{"compound": "Na2Sr2(O2)3", "space_group": "I213, cubic", "method": "r²SCAN", "calculated density [g/cm³]": 3.95, "energy relative to the most stable decomposition products [meV per atom]": 68, "cohesive energy of the solid [eV/atom]": 3.95}
{"compound": "Pt2Tl3Sn", "space_group": "Pn-3m, cubic", "method": "r²SCAN", "calculated density [g/cm³]": 12.97, "energy relative to the most stable decomposition products [meV per atom]": 84, "cohesive energy of the solid [eV/atom]": 3.68, "DOS(E_F) [per eV per atom]": 0.36}